Computed values

Hg7Cd8TaSe8S8 in P1
functional: r2SCAN+rVV10
remark: the magnetic order is undecided
highest magnetic moment on any atom: 0.83 μ_B
spontaneous magnetization: 0.00 T
absolute value of the spin polarization at E_F: 0.00 %
energy gain of the FM state over the most stable alternative spin configuration: -2 meV per magnetic atom

Ca3FeAlZr2SiO12 in I-42d
functional: r2SCAN+U
highest magnetic moment on any atom: 3.78 μ_B
spontaneous magnetization: 0.00 T
energy gain of the FM state over the most stable alternative spin configuration: -9 meV per magnetic atom

TbCoGe in Pnma
functional: r2SCAN
remark: 4f moments left out
highest magnetic moment on any atom: 1.37 μ_B
spontaneous magnetization: 0.00 T
absolute value of the spin polarization at E_F: 0.00 %
energy gain of the FM state over the most stable alternative spin configuration: -68 meV per magnetic atom

CoHPO3·H2O in Pca21
functional: r2SCAN+rVV10
highest magnetic moment on any atom: 2.59 μ_B
spontaneous magnetization: 0.00 T
energy gain of the FM state over the most stable alternative spin configuration: -2 meV per magnetic atom